GdScO₃ with the perovskite structure, film orientation: (001), biaxial strain: -3%, space group: P21/m, axes: pseudocubic with a ≤ b, single domain, fixed strain, 0 K by LDA (remark: not checked against measurements) -> Tr(ε_static)/3 25.8, static relative permittivity along the film normal 30.4, static εr (E ∥ a) 19.0, total (electronic + ionic) dielectric constant along b 28.2, c-axis static dielectric constant 30.3
*BH₂N(C(CH₃)(NCH₃))(CH₃) → *Me-amd + *BH₂ over Ru(101̄5), Me-amd: N,N'-dimethylacetamidinate by rev-vdW-DF2 (remark: this method missed its lab check) -> activation barrier relative to the adsorbed reactant 0.81 eV, Ea,app (from the gas-phase reactant) -2.81 eV
gas-phase reaction [In(OH)]2 → 2 In(OH) by CCSD(T)//PBE0-D3(BJ) (remark: not checked against measurements) -> reaction enthalpy for dissociation at 298 K 152.0 kJ/mol
CoAl in Pm3̄m, No. 221, freestanding NW (wire axis ∥ [100], D = 0.96 nm), wire stoichiometry Al₉Co₉, 18 atoms in the 1D unit cell, temperature 300 K, axial current flow by PBEsol (remark: not checked against measurements) -> G_ball 6.88 G₀, G_ballistic/A 0.744 ×10¹⁵ S/m², Sharvin conductance per unit area relative to the bulk value 1.53, ratio of electrical conductivity to that of the bulk for a common constant relaxation time 1.01, majority-spin fraction of the ballistic conductance 51 %
wurtzite-type Ga₀.₆₇Sc₀.₃₃N(0001) capacitor with Nb-terminated NbN(111) electrodes at zero bias, thickness = 8 cation planes, lower-concentration cation in ordered zigzag chains, misfit strain applied to the rock-salt NbN electrodes, abrupt interfaces and a single domain assumed by PBEsol on r2SCAN+rVV10 geometries (remark: the same calculation in r2SCAN+rVV10 missed its lab check; the electrode is strained by up to 6.2%; includes any change in the interface's bonding) -> change in electron Schottky barrier height on polarization reversal (P away from minus toward the electrode) 0.17 eV
one Zn adatom on freestanding monolayer h-BN with a ring vacancy of six atoms whose 6 edge atoms each bear one H by RPBE on r2SCAN+rVV10 geometries (remark: the same calculation in r2SCAN+rVV10 missed its lab check) -> maximum binding energy over all sites, relative to the free atom (positive = bound) -0.12 eV, transition-state energy relative to the isolated atom, for passage through the sheet 1.66 eV, energy of the most strongly bound site measured from the adatom state on the pristine sheet 0.02 eV, relative energy of the pass-through transition state (zero: adatom on pristine sheet) 1.56 eV
water attack facilitated by H₃PO₄(aq) on the SiN_x model cluster SiH(OH)₂-NHSiH₃ with rupture of the Si–N bond, 3 extra explicit H2O, [etchant] = 1 M, associative pathway by LC-ωPBE-D3(BJ)/SMD//B3LYP-D4 (remark: this method missed its lab check; ωB97M-V's Si-N barriers are far below those from measured etch rates) -> Gibbs free energy of activation ΔG‡ at 25 °C for the greatest climb from the reactants or any previously reached minimum 45.2 kJ/mol, log₁₀(k_TST/s⁻¹) per bond (25 °C, [etchant] = 1 M) 4.9
Sc-substituted Mo(110) (one host atom replaced in the top layer) by rev-vdW-DF2 (remark: this method missed its lab check on pure metals) -> substitution energy E_sub (Sc on the Mo site, elemental solid reference states) -1.21 eV, E_segr from a like site at 4.4 Å depth to this site (negative if exothermic) -0.97 eV